{"compound": "phosphosilicate glass (P/Si molar ratio 0.125, simulated as Si32P4O74)", "system": "reaction Si-O + H2O → Si-OH + H-O of one molecule with one Si-O bond, one bond selected for low product energy, r = 1.65 Å, CN(attacked Si) = 4 O, CN(leaving O) = 1 P + 1 Si, angle at the leaving atom 130°", "method": "PBE0-D3(BJ) on r2SCAN+rVV10 geometries", "remark": "the glass is a bond-switching model", "theoretical zone-center band gap of the bare supercell before adding the molecule [eV]": 7.85, "theoretical reactant-state energy gap of the cell at the Gamma point (molecule alongside) [eV]": 7.25, "theoretical electronic gap of the cell at k = 0 in the transition state (TS) [eV]": 6.83, "theoretical Γ-point electronic gap of the cell in the reaction's final state [eV]": 7.59}
{"compound": "SiBCN (amorphous, 8 at% H, model formula Si28B24N54C8H10)", "system": "reaction B-N + H2 → B-H + H-N of one molecule with one B-N bond, single site chosen for low TS energy: bond length 1.46 Å, attacked B bound to 1 N and 2 C, leaving N bound to 1 B and 2 Si at 98° and 130° to the reacting bond", "method": "PBE0-D3(BJ) on r2SCAN+rVV10 geometries", "remark": "the glass is a bond-switching model; this glass's gap and easiest reactions may be those of defects; the attacked bond doesn't fully break", "theoretical electronic gap of the cell at k = 0 in the transition state (TS) [eV]": 3.76, "theoretical Γ-point electronic gap of the cell in the reaction's final state [eV]": 3.66}
{"compound": "amorphous GeSe2 network", "system": "reaction Se-Se + HF → Se-F + H-Se of one molecule with one Se-Se bond, at one 2.41 Å bond picked for a low transition state and for a low product, with the attacked Se bonded to 1 Ge and 1 Se, and the leaving Se to 1 Ge and 1 Se at an angle of 86° to the bond", "method": "PBE0-D3(BJ) on r2SCAN+rVV10 geometries", "remark": "a learned potential made the glass", "theoretical zone-center band gap of the bare supercell before adding the molecule [eV]": 2.59, "theoretical reactant-state energy gap of the cell at the Gamma point (molecule alongside) [eV]": 2.57, "theoretical electronic gap of the cell at k = 0 in the transition state (TS) [eV]": 2.54, "theoretical Γ-point electronic gap of the cell in the reaction's final state [eV]": 2.58}
{"compound": "hydrogenated amorphous silicon, with 10% H (modelled as H12Si108)", "system": "reaction Si-H + H2 → Si-H + H2 of one molecule with one Si-H bond, at one 1.5 Å bond picked for a low transition state, with the attacked Si bonded to 1 H and 3 Si, and the leaving H to 1 Si", "method": "PBE0-D3(BJ) on r2SCAN+rVV10 geometries", "remark": "a learned potential made the glass; the highest of 2 saddles; a higher saddle may lie on the way", "theoretical electronic gap of the cell at k = 0 in the transition state (TS) [eV]": 1.93}
{"compound": "a-SiCN:H with 39 at.% H (modeled as Si36N22C28H54)", "system": "reaction Si-CH3 + NH3 → Si-NH2 + CH4 of one molecule with one Si-CH3 bond, single site chosen for a low-energy transition state: bond length 1.87 Å, Si under attack with 2 N and 2 C neighbors, departing C with 3 H and 1 Si neighbors and angles to the bond of 109°, 110° and 114°", "method": "r2SCAN+rVV10", "remark": "the glass is a bond-switching model", "theoretical zone-center band gap of the bare supercell before adding the molecule [eV]": 3.81, "theoretical reactant-state energy gap of the cell at the Gamma point (molecule alongside) [eV]": 3.84, "theoretical electronic gap of the cell at k = 0 in the transition state (TS) [eV]": 3.51, "theoretical Γ-point electronic gap of the cell in the reaction's final state [eV]": 3.80}
{"compound": "Si-rich hydrogenated amorphous silicon nitride (a-SiN:H, 13 at.% H, Si52N56H16 supercell)", "system": "reaction Si-N + HF → Si-F + H-N of one molecule with one Si-N bond, for one typical Si–N bond of length 1.75 Å, Si bound to 1 H and 3 N, departing N bound to 3 Si, Si–N–Si angles of 108° and 125° to this bond", "method": "PBE0-D3(BJ) on r2SCAN+rVV10 geometries", "remark": "the glass is a bond-switching model; the attacked bond doesn't fully break", "theoretical electronic gap of the cell at k = 0 in the transition state (TS) [eV]": 3.96, "theoretical Γ-point electronic gap of the cell in the reaction's final state [eV]": 3.93}
{"compound": "amorphous Al2O3", "system": "reaction Al-O + H2 → Al-H + H-O of one molecule with one Al-O bond, at one 1.78 Å bond picked as typical, with the attacked Al bonded to 5 O, and the leaving O to 3 Al at angles of 129° and 136° to the bond", "method": "r2SCAN+rVV10", "remark": "a learned potential made the glass", "theoretical zone-center band gap of the bare supercell before adding the molecule [eV]": 4.31, "theoretical reactant-state energy gap of the cell at the Gamma point (molecule alongside) [eV]": 4.40}
{"compound": "BPSG with an atomic ratio B:P:Si = 3:2:14 (modeled as Si28B6P4O75)", "system": "reaction B-O + H2O → B-OH + H-O of one molecule with one B-O bond, single site chosen for a low-energy product: bond length 1.36 Å, B under attack bound to 3 O, departing O bound to 1 B and 1 Si with a bond angle of 149°", "method": "PBE0-D3(BJ) on r2SCAN+rVV10 geometries", "remark": "the glass is a bond-switching model", "theoretical zone-center band gap of the bare supercell before adding the molecule [eV]": 7.81, "theoretical reactant-state energy gap of the cell at the Gamma point (molecule alongside) [eV]": 7.59, "theoretical electronic gap of the cell at k = 0 in the transition state (TS) [eV]": 7.74, "theoretical Γ-point electronic gap of the cell in the reaction's final state [eV]": 7.79}